Ru(0001) capped with a disordered RuO2 layer bearing 3.8 OH/nm² (ruthenium native-oxide model) vs. amorphous SiO2 with 4.1 OH/nm², initial uptake of tetrakis(dimethylamido)zirconium with no inhibitor, partial pressure of the precursor: 10 Pa
functional: transition-state theory on optB88-vdW//r²SCAN+rVV10 (no better than guessing on published processes)
remark: r2SCAN+rVV10 missed its lab check on sticking probabilities; first steps on ideal surfaces, not a film's selectivity; one patch of a glass that a learned potential made; the slab has a lower form; this approach missed its lab check on selectivity; uptake on SiO2 may be too high; uptake on oxidised Ru may be too high
log10 of the uptake rate on oxidised Ru over that on SiO2 at 150 °C: 0.0
log10 of the uptake rate on oxidised Ru over that on SiO2 at 250 °C: 0.0
log10 of the uptake rate on oxidised Ru over that on SiO2 at 350 °C: 0.0